crystal & case & functional & remark & oxygen-17 quadrupolar coupling C_Q [MHz] \\
\hline
amorphous In-Ga-Zn oxide (In:Ga:Zn = 5:1:3) & O atom (bonded to 2 In, 1 Ga and 1 Zn; 2.69 Å from the defect) at an O vacancy holding one H (charge -1; as H on metal; the missing O was bonded to 1 Ga and 2 Zn; nearest metals In at 1.6 Å, In at 1.8 Å, Zn at 1.9 Å, Zn at 3.5 Å and In at 3.6 Å) & HSE06 on r2SCAN geometries & such values missed their lab check; a learned potential made the glass; it may ionize in a larger cell; metals trap two of the electrons, and in HSE06 such forms are almost never as stable as charge +1 & -3.41 \\